{"formula": "rhombohedral W2CoIr3", "sg": "R-3m", "case": "in the Nb2CoIr3 lattice", "xc": "hybrid DFT (HSE06)", "calculated band gap [eV]": 0.00}
{"formula": "orthorhombic Al3PAsSb", "sg": "C222", "case": "in the Ga3PAsSb lattice", "xc": "hybrid DFT (HSE06)", "calculated band gap [eV]": 1.51}
{"formula": "tetragonal KLiMgTe2", "sg": "I-4m2", "xc": "hybrid DFT (HSE06)", "calculated band gap [eV]": 2.99}
{"formula": "orthorhombic K2Li4PSb", "sg": "Pmm2", "xc": "HISS+SOC", "calculated band gap [eV]": 1.56}
{"formula": "Ba2AlSi", "sg": "Amm2", "xc": "LAK", "calculated band gap [eV]": 0.00}
{"formula": "zinc-blende BeTe", "xc": "DD-RSH-CAM", "calculated band gap [eV]": 2.94, "experiment": "band gap = 2.8 eV (indirect)"}
{"formula": "CsRbCl2", "sg": "P4/mmm", "xc": "DFT (PBEsol)", "calculated band gap [eV]": 5.10}
{"formula": "orthorhombic LaAg3Al2", "sg": "Cmmm", "xc": "optB88-vdW", "calculated band gap [eV]": 0.00}